orthorhombic MgCd3S2Se2 (Amm2), ε_biax = +2.4% in the (010) plane, all other strains zero
functional: SevenNet-0 (machine-learned potential)
E_strained − E_unstrained: 10.14 meV per atom
⟨σ∥⟩ (tension positive): 2.376 GPa

rhombohedral B5P3As2 (R3m), (0001)-plane biaxial strain: +1%
functional: r²SCAN
directionally averaged hole effective mass (harmonic mean): 0.261 m₀
E_strained − E_unstrained: 2.918 meV per atom
⟨σ∥⟩ (tension positive): 3.971 GPa

3R-WS2, (10-10)-plane biaxial strain: +2%
functional: HSE06@PBE
calculated band gap Eg: 1.48 eV
lab value: unstrained WS2 (3R, R3m): optical gap 2.07 eV

monoclinic ScGa3O6 (Cm)
functional: mBJ
electron effective mass m*: 0.40 m₀

cubic perovskite LaAlO3, (111)-plane biaxial strain: +1.5%
functional: PBEsol
electron effective mass m*: 0.57 m₀

monoclinic Ba4VMo2O12 (C2/m)
functional: PBE+U
volume per atom: 14.2 Å^3/atom

hexagonal ZrSiC2 (P63mc), (0001)-plane biaxial strain: -1%
functional: PBEsol
calculated lowest direct bandgap: 0.798 eV

NbAs (I41md), +1% biaxial strain in the (001) plane
functional: PET-OMAD-S (machine-learned potential)
E_strained − E_unstrained: 2.933 meV per atom
⟨σ∥⟩ (tension positive): 2.703 GPa

KBBF (KBe2BO3F2), (0001)-plane biaxial strain: -0.75%
functional: PBE
directionally averaged hole effective mass (harmonic mean): 2.395 m₀
E_strained − E_unstrained: 1.239 meV per atom
⟨σ∥⟩ (tension positive): -1.918 GPa

orthorhombic Ti3CN2 (Immm)
functional: GFN1-xTB (tight binding)
frequency of the lowest Γ-point optical mode (negative values denote imaginary frequencies): 177.2 cm-1

trigonal InAlNSb (P3m1), +1% [0001] uniaxial strain
functional: PBE
volume per atom: 22.3 Å^3/atom

hexagonal TiO (P63/mmc)
functional: WC
formation enthalpy: -2.67 eV/atom
lab value: TiO (cubic, Fm-3m): formation enthalpy -519.7 kJ/mol (298 K)

hexagonal WN (P-6m2), +1.6% [1-100] uniaxial strain
functional: SevenNet-0 (machine-learned potential)
frequency of the lowest Γ-point optical mode (negative values denote imaginary frequencies): 305.9 cm-1

trigonal Y3ScIn4Ga4N12 (P3m1)
functional: PET-MAD-S 1.6 (machine-learned potential)
C11: 287.3 GPa
C12: 189.7 GPa
C13: 95.03 GPa
C33: 375.2 GPa
C44: 76.08 GPa

orthorhombic Na2Si2Se5 (Cmcm), (100)-plane biaxial strain: -0.75%
functional: PBEsol
distance from Na to its farthest first-shell neighbor: 3.129 Å
lattice strain Δd/d0 of the (100) planes: 0.634 %

TiNbRu4Al2 (R-3m)
functional: PET-OMat-S (machine-learned potential)
C44: 97.01 GPa
Poisson's ratio (Hill): 0.303
longitudinal sound speed in the polycrystalline material: 6.317 km s⁻¹
S-wave velocity of the polycrystalline material: 3.360 km s⁻¹
ΘD (elastic): 458.3 K